Computed values

Compound; System; Method; Remark; Isotropic ²⁷Al hyperfine coupling a [MHz]; Axial ²⁷Al hyperfine coupling b (A∥ = a + 2b) [MHz]
AlN; Ca_Al-Ti_Al, charge +1, spin 1/2, about C1 symmetry, nucleus: Al with 4 N at 1.86 to 1.94 Å, 1.94 Å from the atom with the most spin; DD-PBE0 on HSE06 geometries; the isotropic part lacks core polarization; -21.0; 0.91
sapphire (Al2O3); C_O-F_O, charge +1, spin 1, about C1 symmetry, nucleus: Al with 4 O at 1.80 to 1.91 Å, 1 F at 1.97 Å and 1 C at 2.09 Å, 2.09 Å from the atom with the most spin; HSE; "the ground state is unsure; the isotropic part lacks core polarization"; 44.4; 7.31